Computed values

atomic N adsorbed on bare TiC(100), coverage 0.82 per nm² by vdW-DF2 (remark: a bond of the surface opens) → shortest N_ads–C_surf bond distance 1.20 angstrom